Computed values

crystal, system, functional, remark, transition level above valence band of Ge (+2/+1) [eV], transition level above valence band of Ge (+1/0) [eV]
O vacancy with added H and F near the interface of GeO2 on Ge(001), "a-GeO2 side of interface 1, d = 0.4 Å", HISS, one site in one model; one charge is only metastable; the same calculation in HSE06 missed its lab check, 1.25, -0.95